First-principles data

Crystal; Symmetry; Theory; Enthalpy of formation [eV/atom]
MoMgN2; P63/mmc; r2SCAN; -1.1
LiGeTaO5; C2/c; r2SCAN; -2.5
CsSbS2; P21/c; r2SCAN+rVV10; -0.9
Zr2Se3S3; Pm; r2SCAN+D4; -1.4
FeHoI; R-3m; r2SCAN+rVV10; -0.7
RuDy2Si2; C2/m; r2SCAN; -0.9
Ni2CaAs2; I4/mmm; r2SCAN; -0.7
AuPd4B; C2/c; r2SCAN; -0.2
AlRe2Ti3; P4/mmm; r2SCAN; -0.5
Cu3SiO4; Cccm; r2SCAN+U+rVV10; -1.5
zirconium nitride iodide; R-3m; r2SCAN+rVV10; -1.7
In2Ba2Sb3; C2/m; r2SCAN; -0.8